transition-state theory on r²SCAN+rVV10 predicts that the reaction HfCp(NMe2)3 → Hf(C5H5)(NMe2)2* + NMe2* (HfCp(NMe2)3 = (cyclopentadienyl)tris(dimethylamido)hafnium) at a full inhibitor layer of 3-hexyne (bound by hexyne → C6H9* + ½ H2; 2.7 per nm²) on bare Cu(111) (1.48 nm² cell, gas at 10 Pa) (remark: not checked against measurements; from a constrained structure, not a true saddle; the final products' energy is unknown; with estimated vibrations) has a base-10 logarithm of the per-site net rate in s⁻¹ at 150 °C, assuming no competing reactions of -32.8, a base-10 logarithm of the per-site net rate in s⁻¹ at 250 °C, assuming no competing reactions of -27.6 and a base-10 logarithm of the per-site net rate in s⁻¹ at 350 °C, assuming no competing reactions of -24.1.

TASK on r²SCAN geometries predicts that tellurium-doped InP (F-43m) with a dopant concentration of 3.1×10²⁰ atoms/cm³ (1.56% of the phosphorus replaced) (neutral dopant repeated periodically, cell clamped at the dopant-free r2SCAN+rVV10 lattice, SO coupling ignored) (remark: the same calculation in HSE06 missed its lab check) has an absorption-edge blueshift of the pristine host in the rigid-band approximation (RBA) at equivalent electron doping of 0.712 eV, an optical effective mass of the undoped host in the rigid-band approximation at the same electron concentration of 0.267 mₑ and an unscreened ħω_p (undoped host, rigid bands, same electron concentration) of 1.26 eV.

r²SCAN+rVV10 predicts that tetragonal (P42/nmc) Hf0.5Zr0.5O2 with S on 3.12% of the anion sites (stress-free, one quasi-random Hf16Zr16O62S2 cell) (remark: this method missed its lab check; the tetragonal cell is distorted, and is tetragonal only on average; the cell is held, and may deform if free; functionals disagree widely) has a one third of the trace of the static dielectric tensor at fixed strain of 50.0, a lowest principal low-frequency permittivity at constant strain, electronic plus ionic of 19.5, an intermediate principal static dielectric constant (strain-clamped) of 40.0 and a largest principal static dielectric constant at fixed strain of 90.5.

HSE06 (partly with r²SCAN force constants) + T-matrix and Boltzmann transport gives a substitutional Mn impurity in diamond (C) (1×10²⁰ cm⁻³ of defects in the -1 charge state, neglecting phonon-carrier scattering) (remark: the same calculation in r2SCAN missed its lab check on dopants that give free carriers; from a small supercell, whose images affect the defect strongly) a κL (300 K, defect mass perturbation only) of 756 W/m-K and a lattice thermal conductivity κL at 300 K including only the force-constant perturbation of the defect of 1080 W/m-K.

LDA gives wurtzite-type ZnO with Mg substituting 50% of the cations in c-axis-oriented columns (variable-cell relaxation to zero stress, Zn24Mg24O48 supercell, single-domain state) (remark: not checked against measurements) an elastic modulus C11 of 210 GPa, an elastic modulus C12 of 123 GPa, an elastic modulus C13 of 111 GPa, an elastic modulus C33 of 190 GPa and an elastic modulus C44 of 45 GPa.

PBEsol on r²SCAN+rVV10 geometries gives a slab model of the tetragonal HfO2 (110) surface (P42/nmc, free-standing, 6 cation layers) (reference cell for hkl: 3.6 × 3.6 × 5.2 Å, adsorbate loading per face: 4 H2O per 26 Å²) (remark: the same calculation in r2SCAN+rVV10 missed its lab check; the bare film was held to its symmetry) a ΔE_ads per H2O vs. the bare slab (exothermic if negative) of -1.274 eV.

ωB97M-V//ωB97X-D3(BJ) gives gaseous IrO2H2 (name: dihydridodioxoiridium) (remark: not checked against measurements; unsure, as CCSD(T) disagrees) an ionization energy without geometry relaxation of 9.79 eV and an ionization energy (adiabatic) of 9.40 eV.

r²SCAN gives Y2BiO2 in I4/mmm a cell length a of 3.868 Å and a c of 13.489 Å. Experimentally, Y2BiO2 (I4/mmm) has a = 3.874, c = 13.265 Å (ThCr2Si2 type, polycrystal, post-oxidized then vacuum annealed, powder XRD Rietveld).